First-principles data

When Cs$_2$TlInF$_6$ [No. 225] is calculated with r²SCAN, the Cs 5p orbital occupancy per atom is 5.9, the occupied Cs 5p band center relative to the valence band maximum is -6.66 eV, the Tl 6s orbital occupancy per atom is 1.8, the occupied Tl 6s band center relative to the valence band maximum is -2.00 eV, the Tl 6p orbital occupancy per atom is 0.4 and the occupied Tl 6p band center relative to the valence band maximum is -3.93 eV.

When CaRh$_2$Al$_2$ [No. 127] is calculated with r²SCAN, the mean Bader basin volume V$_{Bader}$ of Ca is 12.5 Å3, the mean Bader basin volume V$_{Bader}$ of Rh is 25.7 Å3 and the mean Bader basin volume V$_{Bader}$ of Al is 8.3 Å3.